Computed values

| crystal | system | method | remark | mean effective coordination number (ECoN) of Ta | mean Ta bond distance [Å] | average net Bader charge per Ta atom [e] | average number of cations bonded to N | mean N bond distance [Å] | average net Bader charge per N atom [e] |
|---|---|---|---|---|---|---|---|---|---|
| unsupported (100) nanosheet comprising 6 cationic layers of orthorhombic Pca21-HfO2 | polar axis c, 1×2 cell, bare, 1 Ta for Hf and 1 N for O per 51 Å² cell, dopants in the second cation layer | r2SCAN+rVV10 | not checked against measurements; the doped film is only metastable | 5.4 | 1.996 | 2.85 | 4 | 2.170 | -1.63 |